compound  space group  system  theory  remark  result
monoclinic ZrO2  P2_1/c, monoclinic  Zn-for-Zr substitution, q = -2, defect density 1×10²⁰ cm⁻³, RTA at 300 K, without phonon-carrier scattering  PBEsol (partly with r2SCAN force constants) + T-matrix and Boltzmann transport  the same calculation in r2SCAN missed its lab check on dopants that give free carriers; the defect's scattering is probably a little low; the host's anharmonic force constants fit less well than usual  phonon frequency at 50% thermal conductivity accumulation 2.8 THz; phonon MFP at 50% thermal conductivity accumulation 15 nm
4H-SiC  P63mc  interstitial N next to interstitial O, 4H polytype, charge -1, Cs symmetry, local vibrational mode: the 3rd highest of 5  DFT-r2SCAN  may lie within the host's longitudinal optical band  ν_harm(¹⁵N) − ν_harm(¹⁴N) for isotopic substitution of the defect N -5.0 cm⁻¹; ν_harm(¹⁸O) − ν_harm(¹⁶O) for isotopic substitution of the defect O -19.1 cm⁻¹; harmonic wavenumber shift on replacing ¹²C with ¹³C at a neighboring site 1.42 Å from the defect N atom -13.1 cm⁻¹
the gas-phase dissociative ionization e⁻ + WBr2 → WBr⁺ + Br + 2 e⁻  -  -  CCSD(T)//ωB97X-D3(BJ)  not checked against measurements  Eth (thermochemical, 0 K) 11.65 eV
W self-diffusion along the Σ11 (113)[1-10] symmetric tilt grain boundary in bcc W  -  -  DFT-r2SCAN  this method missed its lab check  vacancy formation energy of W 1.82 eV; SIA formation energy of W 1.58 eV
α-cristobalite SiO2(101) with 4.9 single silanols per nm²  -  C atom (in a molecule with no bond to the surface; bonded to 2 O and C) of intact adsorbed EtCOOH, coverage 0.61 per nm²  HSE06 ΔSCF on r2SCAN+rVV10 geometries  not checked against measurements  core-level C 1s binding-energy shift (relative to C bonded to 2 O and C in gaseous EtCOOH) -0.07 eV
threefold-coordinated Si with two O and one Si neighbours and an unpaired dangling bond, near the SiO2/Si(001) interface (model 2)  -  0.9 Å into the amorphous SiO2 from interface 1, total charge 0, reaction: Si-H + HCl → Si-Cl + H2  HSE06 + transition-state theory with a kT/h prefactor  one path at one site in one model; not checked against measurements  order of magnitude, log10(k/s⁻¹), of the forward rate with zero-point vibrational energy correction at 125 °C -5.6; order of magnitude, log10(k/s⁻¹), of the forward rate with zero-point vibrational energy correction at 400 °C 2.2; log10 k_−1 (k_−1 in s⁻¹, reverse step, ZPE-corrected) at 125 °C -4.4; log10 k_−1 (k_−1 in s⁻¹, reverse step, ZPE-corrected) at 400 °C 2.9
reaction in water of the OH⁻ anion with the silicon nitride model compound SiF3-NH2 to break the Si–N bond  -  microsolvated by 3 extra waters, 1 mol/L etchant, associative route  PBE0-D3(BJ)/SMD//B3LYP-D4  this method missed its lab check  reactant-complex free energy at 25 °C, referenced to the free reactants 32.0 kJ/mol; ΔG of TS1 for Si-O bond formation at 25 °C with respect to the separate reactants 40.9 kJ/mol; relative free energy ΔG of the adduct IM1 at 25 °C (separated reactants taken as zero) 10.7 kJ/mol; relative Gibbs energy of the adduct INT2 (25 °C, separated reactants as zero) -60.8 kJ/mol; Gibbs energy ΔG of transition state 3 (hydrogen transfer step) with respect to infinitely separated reactants at 25 °C -30.1 kJ/mol; Gibbs free energy of the third intermediate (adduct) relative to the separated reactants at 25 °C -44.3 kJ/mol
an intermediate of the gas-phase ligand exchange WCl5 + AlI3 → WCl4I + AlClI2  -  doublet, with both the old and the new bonds  ωB97M-V//ωB97X-D3(BJ)  not checked against measurements; strong spin-orbit coupling is left out  298 K enthalpy referenced to the isolated reactants -101.6 kJ/mol